First-principles data

r²SCAN run on CoScSi [P6̄2m] (remark: the magnetic order is undecided) finished: maximum local magnetic moment = 1.36 Bohr magnetons, spontaneous magnetization = 0.00 T, absolute spin polarisation at the Fermi level = 0.0 %
r²SCAN run on MnCuSeI [Cc] finished: maximum local magnetic moment = 4.22 Bohr magnetons, spontaneous magnetization = 0.00 T, lowest energy among non-FM spin configurations, referenced to FM = -67 meV per magnetic atom
r²SCAN run on Cr₄FeAgS₈ [F4̄3m] finished: maximum local magnetic moment = 3.55 Bohr magnetons, spontaneous magnetization = 0.32 T, lowest energy among non-FM spin configurations, referenced to FM = -108 meV per magnetic atom
r²SCAN run on Mn₃YLa₂P₃O₃ [Pmmn] finished: maximum local magnetic moment = 3.68 Bohr magnetons, spontaneous magnetization = 0.00 T
r²SCAN run on URuB4 [Pbam] (remark: the magnetic order is undecided) finished: maximum local magnetic moment = 1.53 Bohr magnetons, spontaneous magnetization = 0.00 T, absolute spin polarisation at the Fermi level = 0.0 %, lowest energy among non-FM spin configurations, referenced to FM = -4 meV per magnetic atom
r²SCAN run on LiMn4AsSe3 [Cm] finished: maximum local magnetic moment = 4.06 Bohr magnetons, spontaneous magnetization = 0.00 T, lowest energy among non-FM spin configurations, referenced to FM = -414 meV per magnetic atom
r²SCAN+U run on MnNa₂F₅ [P4/mcc] finished: maximum local magnetic moment = 3.29 Bohr magnetons, spontaneous magnetization = 0.00 T, lowest energy among non-FM spin configurations, referenced to FM = -56.4 meV per magnetic atom
r²SCAN run on Hf₂EuSrO₆ [Cmmm] (remark: the magnetic order is undecided) finished: maximum local magnetic moment = 6.79 Bohr magnetons, spontaneous magnetization = 0.00 T, lowest energy among non-FM spin configurations, referenced to FM = -1 meV per magnetic atom